DFT results

We ran r2SCAN meta-GGA on Fe₆Pd in #129 and found that its formation energy per atom is -0.04 eV atom⁻¹.

When BeSn₂N₂ in #19 is calculated with r2SCAN+rVV10, the formation energy per atom is -0.35 eV atom⁻¹.

We ran r2SCAN meta-GGA on Ga3N2 in Pm and found that its formation energy per atom is -0.49 eV atom⁻¹.

We ran r2SCAN meta-GGA on ZrNb₃Cr₂Mn₆ in #8 and found that its formation energy per atom is -0.05 eV atom⁻¹.

We ran r2SCAN+rVV10 on Co₃Sn₃As₄ in #5 and found that its formation energy per atom is -0.10 eV atom⁻¹.

When MgCo₃Zn₂ in #160 is calculated with r2SCAN meta-GGA, the formation energy per atom is 0.01 eV atom⁻¹.

We ran r2SCAN meta-GGA on Ba₂Sm₂MnFe₂ScO₁₁ in #4 and found that its formation energy per atom is -2.87 eV atom⁻¹.

When PtSe₂ in #60 (NSP calculation) is calculated with r2SCAN+rVV10, the formation energy per atom is -0.22 eV atom⁻¹.

We ran r2SCAN meta-GGA on Fe₃Co₂Si₂ in #115 and found that its formation energy per atom is -0.24 eV atom⁻¹.

When W4CrFePtCu in P4/nmm is calculated with r2SCAN meta-GGA, the formation energy per atom is 0.01 eV atom⁻¹.

When Pb₂MnSi₂O₇Br in #100 is calculated with HSE06 hybrid DFT, the formation energy per atom is -2.06 eV atom⁻¹.

When Cu₃O₄ in #225 is calculated with r2SCAN meta-GGA, the formation energy per atom is -0.49 eV atom⁻¹.

We ran HSE06 hybrid DFT on CdMn3Ti2O8 in Imm2 and found that its formation energy per atom is -2.36 eV atom⁻¹.

When Be2TiO4 in C2/c is calculated with r2SCAN meta-GGA, the formation energy per atom is -3.03 eV atom⁻¹.

We ran r2SCAN+rVV10 on FeP3N6 in Ibam and found that its formation energy per atom is -0.46 eV atom⁻¹.

When SrMg2O3 in Cmcm is calculated with r2SCAN meta-GGA, the formation energy per atom is -2.90 eV atom⁻¹.

When NbOF in #14 is calculated with r2SCAN meta-GGA, the formation energy per atom is -2.74 eV atom⁻¹.

When GaGe3N5 in Pm is calculated with r2SCAN meta-GGA, the formation energy per atom is -0.23 eV atom⁻¹.

We ran r2SCAN+rVV10 on LiMnAs in #129 and found that its formation energy per atom is -0.70 eV atom⁻¹.

When MgAuScSiS₄ in #1 is calculated with r2SCAN+rVV10, the formation energy per atom is -1.27 eV atom⁻¹.

When ordered InTe₀.₅Se₂.₅ in #2 is calculated with r2SCAN+rVV10, the formation energy per atom is -0.40 eV atom⁻¹.

We ran r2SCAN meta-GGA on NbVO₅ in #8 and found that its formation energy per atom is -2.63 eV atom⁻¹.

When Ba₂SrFeN₃ in #148 is calculated with r2SCAN meta-GGA, the formation energy per atom is -0.75 eV atom⁻¹.

We ran r2SCAN+U on InTiIrO₅ in #2 and found that its formation energy per atom is -2.03 eV atom⁻¹.

When ScZrMnB₆ in #55 is calculated with r2SCAN meta-GGA, the formation energy per atom is -0.80 eV atom⁻¹.

When TaGa₂Ge₂ in #62 is calculated with r2SCAN meta-GGA, the formation energy per atom is -0.09 eV atom⁻¹.

Measurements on CuMoO4 (P-1) find a formation enthalpy of -225 kcal/mol (298 K). When CuMoO₄ in #62 is calculated with r2SCAN+U+rVV10, the formation energy per atom is -1.53 eV atom⁻¹.

When AuHfTiO5 in P1 is calculated with r2SCAN+U, the formation energy per atom is -2.70 eV atom⁻¹.

When Sc₂ZrFe in #63 is calculated with DFT (PBEsol), the formation energy per atom is -0.11 eV atom⁻¹.

We ran r2SCAN+U on YNiCoO4 in P21/m and found that its formation energy per atom is -2.14 eV atom⁻¹.

As measured, WO2 (P21/c) has a formation enthalpy of -570 kJ/mol (298 K). We ran r2SCAN+U on monoclinic WO₂ in #14 and found that its formation energy per atom is -1.98 eV atom⁻¹.

We ran r2SCAN+rVV10 on Mg₂SbSe₃Br in #164 and found that its formation energy per atom is -0.92 eV atom⁻¹.